Calculated properties

At the DFT-r2SCAN level, Sr on top of HfO2 (remark: a learned potential made the glass; this method failed a lab check: effective work function on HfO₂) shows an effective work function of 3.20 eV.
According to DFT-r2SCAN, AuBa on top of HfO2 (remark: a learned potential made the glass; this method failed a lab check: effective work function on HfO₂) has an effective work function of 3.28 eV.
At the DFT-r2SCAN level, Ba3Ir on amorphous HfO2 (remark: a learned potential made the glass; this method failed a lab check: effective work function on HfO₂) shows an effective work function of 3.21 eV.
At the DFT-r2SCAN level, SnTi on amorphous Al2O3 (remark: a learned potential made the glass; this method failed a lab check: effective work function on HfO₂) shows an effective work function of 4.10 eV.